Computed values

Within r2SCAN+rVV10 with HSE06 band edges, a film of 4H SiC(11-20) on In2O3(100) (Ia-3) is found to have a VBO (SiC − In2O3) of 2.09 eV and a CBO (SiC − In2O3) of 2.63 eV.

a film of Sr2NBr(0001) (R-3m) on CdTe(110) (F-43m) was studied in r2SCAN+rVV10 with HSE06 band edges, where its VBO (Sr2NBr − CdTe) equals -0.10 eV and its CBO (Sr2NBr − CdTe) equals 1.49 eV.

Within r2SCAN+rVV10 with HSE06 band edges, a film of MgPSe3(0001) (R-3) on BaPdS2(110) (Cmcm) is found to have a VBO (MgPSe3 − BaPdS2) of -2.09 eV and a CBO (MgPSe3 − BaPdS2) of -0.29 eV.

Within r2SCAN+rVV10 with HSE06 band edges, a film of Te(10-10) (P3121) on Ga4GeO8(001) (C2/m) is found to have a VBO (Te − Ga4GeO8) of 3.98 eV and a CBO (Te − Ga4GeO8) of 0.14 eV.

a film of C(110) (Fd-3m) on MgTi2O5(001) (Cmcm) was studied in r2SCAN+rVV10 with HSE06 band edges, where its VBO (C − MgTi2O5) equals 2.13 eV and its CBO (C − MgTi2O5) equals 2.98 eV.

Within r2SCAN+rVV10 with dielectric-dependent hybrid r2SCAN band edges, a film of CdSe(110) (F-43m) on CuAlTe2(110) (I-42d), lattice match 4 (remark: this method missed its lab check) is found to have a VBO (CdSe − CuAlTe2) of -0.99 eV and a CBO (CdSe − CuAlTe2) of -1.47 eV.

Within r2SCAN+rVV10 with HSE06 band edges, P4/nmm NaMgAs(101) on I4/mmm Ba2ZnN2(101) is found to have a VBO (NaMgAs − Ba2ZnN2) of 0.39 eV and a CBO (NaMgAs − Ba2ZnN2) of 0.96 eV.

a film of Er2O2Se(01-11) (P-3m1) on LaCuOSe(101) (P4/nmm) was studied in r2SCAN+rVV10 with HSE06 band edges (remark: 4f levels left out), where its VBO (Er2O2Se − LaCuOSe) equals -0.14 eV and its CBO (Er2O2Se − LaCuOSe) equals 0.21 eV.